{"compound": "Ta4Nb5Rh (101) surface", "space_group": "P4/mmm", "system": "slab thickness = 9.6 Å", "method": "HSE06 hybrid DFT", "work function [eV]": 3.6}
{"compound": "MgY2Sc (110) surface", "space_group": "P4mm", "system": "slab thickness = 7.4 Å", "method": "DFT (PBEsol)", "work function [eV]": 3.1}
{"compound": "Cu2MoCl6", "space_group": "R3", "system": "two-dimensional structure, 1 monolayer", "method": "MS0", "work function [eV]": 5.9}
{"compound": "Al (aluminium)", "space_group": "P4132", "system": "(001)-oriented surface, slab thickness = 6.9 Å", "method": "DFT (PBEsol)", "work function [eV]": 4.2, "experiment": "Al (fcc, Fm-3m): work function = 4.41 eV ((001) face)"}
{"compound": "Y2ScRh3", "system": "(010) thin film, parent-cubic {110} orientation, with a thickness of about 14 Å", "method": "BEEF-vdW", "work function [eV]": 3.6}
{"compound": "PtAgBi2 (10-10) surface", "space_group": "P-3m1", "system": "slab thickness = 7.7 Å", "method": "BLYP", "work function [eV]": 3.9}
{"compound": "SrCa3Ge2 (110) surface", "space_group": "Pmc21", "system": "slab thickness = 4.3 Å", "method": "r2SCAN meta-GGA", "remark": "doubtful: the k-mesh, or the interpolation on it, may be too coarse", "work function [eV]": 2.2}
{"compound": "Sr2Pt2Sn", "space_group": "C2/c", "system": "(100) surface, 9.8 Å film", "method": "HSE06 hybrid DFT", "work function [eV]": 2.6}
{"compound": "YCuPb", "space_group": "P63mc", "system": "(10-10) surface, 3.9 Å film", "method": "DFT (PBEsol)", "work function [eV]": 4.2}
{"compound": "CaScSe2", "space_group": "P4/mmm", "system": "(110) surface, 8.4 Å film", "method": "r2SCAN meta-GGA", "work function [eV]": 2.5}
{"compound": "Y2Pd2In", "system": "(100) thin film, ~8 Å thick", "method": "DFT-LDA", "work function [eV]": 3.4}
{"compound": "MoCo8", "space_group": "I4/mmm", "system": "(001) surface, 3.5 Å film", "method": "BEEF-vdW", "remark": "doubtful", "work function [eV]": 4.8}
{"compound": "Ta2Mn (001) surface", "space_group": "I4/mmm", "system": "slab thickness = 4.8 Å", "method": "r²SCAN+rVV10", "work function [eV]": 4.1}
{"compound": "YMn2Si2 (100) surface", "space_group": "I4/mmm", "system": "slab thickness = 7.7 Å", "method": "DFT (PBEsol)", "work function [eV]": 4.2}
{"compound": "BaAg3In (100) surface", "space_group": "I4mm", "system": "slab thickness = 5.0 Å", "method": "r²SCAN+SOC", "work function [eV]": 3.3}
{"compound": "ZnSnO3", "space_group": "R3m", "system": "sheet, 2 layers", "method": "r²SCAN+D3(BJ)", "remark": "doubtful", "work function [eV]": 5.3}
{"compound": "TiIr3", "space_group": "P63/mmc", "system": "(10-11) surface, 9.6 Å film", "method": "DFT (PBEsol)", "work function [eV]": 4.8}
{"compound": "Mg2Sc2Pd (110) surface", "space_group": "I4/mmm", "system": "slab thickness = 6.9 Å", "method": "optB88-vdW", "work function [eV]": 2.9}
{"compound": "Ti2Ni2GeSi", "space_group": "Pmc21", "system": "(010) surface, 21.1 Å film", "method": "DFT (PBEsol)", "work function [eV]": 4.0}
{"compound": "TiGe (001) surface", "space_group": "Cmcm", "system": "slab thickness = 5.5 Å", "method": "HSE06 hybrid DFT", "work function [eV]": 4.0}
{"compound": "CaTl3", "space_group": "Pm-3m", "system": "(111) surface, 5.5 Å film", "method": "r2SCAN meta-GGA", "remark": "doubtful", "work function [eV]": 3.7}
{"compound": "NbPd4", "space_group": "I4/m", "system": "(100) surface, 9.4 Å film", "method": "r²SCAN+rVV10", "work function [eV]": 4.5}
{"compound": "RuRh2Pt (100) surface", "space_group": "I4/mmm", "system": "slab thickness = 3.8 Å", "method": "HISS+SOC", "work function [eV]": 5.2}
{"compound": "Mg4CuGa (001) surface", "space_group": "C2/c", "system": "slab thickness = 9.5 Å", "method": "optB86b-vdW", "work function [eV]": 3.8}
{"compound": "Nb2CrMn (110) surface", "space_group": "Fm-3m", "system": "slab thickness = 10.8 Å", "method": "DFT-LDA", "work function [eV]": 4.8}
{"compound": "HfTa2SnSe8", "space_group": "P2/m", "system": "sheet, 1 layer", "method": "DFT-LDA", "work function [eV]": 5.5}
{"compound": "TiCoNiCu", "space_group": "P4mm", "system": "(110) surface, 8.4 Å film", "method": "AM05", "work function [eV]": 4.2}
{"compound": "CaNbB4", "space_group": "P6/mmm", "system": "(11-20) surface, 4.6 Å film", "method": "DFT-LDA", "work function [eV]": 3.6}
{"compound": "Ir6CoGa5", "space_group": "Immm", "system": "(001) surface, 19.1 Å film", "method": "r2SCAN meta-GGA", "remark": "doubtful", "work function [eV]": 5.1}
{"compound": "Pt5In", "system": "(010) thin film, ~8 Å thick ({110} of the parent cubic lattice), outermost Pt replaced by Rh", "method": "HSE06 hybrid DFT", "remark": "doubtful", "work function [eV]": 4.3}
{"compound": "HfTaS3Se", "space_group": "Pm", "system": "two-dimensional structure, 1 monolayer", "method": "TM", "remark": "doubtful", "work function [eV]": 5.1}
{"compound": "Mg3La2Pd2 (100) surface", "space_group": "C2/m", "system": "slab thickness = 14.4 Å", "method": "r2SCAN meta-GGA", "work function [eV]": 2.9}